Computed values

| Compound | Symmetry | System | Theory | Remark | Specific surface energy [J/m2] |
|---|---|---|---|---|---|
| Sr2OCl2 | Ibam, No. 72 | (010) face | r²SCAN | - | 0.35 |
| Cu2InBS4 | I-4, No. 82 | (110) face | r²SCAN | - | 0.86 |
| Rb2TlP7 | Cc, No. 9 | (22-1) face | r²SCAN+rVV10 | - | 0.25 |
| CaMg4SnBi2 | R-3m, No. 166 | (10-14) face | r²SCAN | - | 0.45 |
| BaSrW2O2N4 | Pc, No. 7 | (10-1) face | r²SCAN | may be polar | 1.95 |
| NbW3 | Immm, No. 71 | (010) face | r²SCAN | - | 3.25 |
| ZnBeS2 | P-4m2, No. 115 | (112) face | r²SCAN | - | 0.57 |
| SrLa2O4 | I-42d, No. 122 | (110) face | r²SCAN | - | 1.10 |
| NaMgScSe3 | R3m, No. 160 | (0001) face | r²SCAN | - | 0.55 |
| Li2W4O8I3Br7 | P-1, No. 2 | (100) face | r²SCAN+rVV10 | - | 0.10 |
| Ag6Sn3Ge4Si3P12 | R3 | (10-11) surface | r²SCAN+rVV10 | may be polar | 1.00 |
| Rb2GaAlSn4 | P21 | (100) surface | r²SCAN | - | 0.35 |
| Sr2Ta2O7 | Fd-3m, No. 227 | (211) face | r²SCAN | - | 1.18 |
| NiAs-type PtBi | - | (10-10) face | r²SCAN | - | 0.64 |
| Y2Mo4O15 | P21/c | (010) surface | r²SCAN | - | 0.56 |
| Li2Ti3Pd2CuIn3 | I-4m2 | (107) surface | r²SCAN | may be polar | 1.69 |
| KMnFeO4 | P21/m, No. 11 | (001) face | r²SCAN+U | may be polar | 1.29 |
| Ca3Mg6SnGeSi3 | P63, No. 173 | (10-11) face | r²SCAN | may be polar | 1.01 |
| YZnSn | P63/mmc, No. 194 | (10-12) face | GGA-PBEsol | - | 1.30 |
| SnMoO4 | Pnna, No. 52 | (121) face | r²SCAN | - | 0.27 |
| CsHgBr3 | Pm-3m, No. 221 | (100) face | r²SCAN+rVV10 | - | 0.23 |
| HfGeAs | P4/nmm, No. 129 | (001) face | r²SCAN | - | 0.85 |
| InTe3 | Im-3m, No. 229 | (310) face | r²SCAN+rVV10 | - | 0.36 |
| Sb2TeSe2 | Pnma, No. 62 | (130) face | r²SCAN+rVV10 | - | 0.28 |
| LiNiPO4 | Pnma | (010) surface, another cut | r²SCAN+U | may be polar | 1.29 |
| CuBe2AlSe4 | I-4, No. 82 | (101) face | r²SCAN | - | 0.79 |
| ScHf4N4 | I4/m, No. 87 | (110) face | r²SCAN | - | 2.22 |
| Ho6WO12 | R-3 | (21-31) surface | r²SCAN | - | 1.09 |
| LiBTe2 | I-42d, No. 122 | (211) face | r²SCAN+rVV10 | - | 0.45 |
| PbTiO3 | Cmcm, No. 63 | (111) face | r²SCAN | - | 0.79 |
| CdSb2 | Pna21 | (100) surface | r²SCAN+rVV10 | - | 0.36 |
| chalcopyrite CuAlS2 | I-42d, No. 122 | (211) face | r²SCAN | - | 0.75 |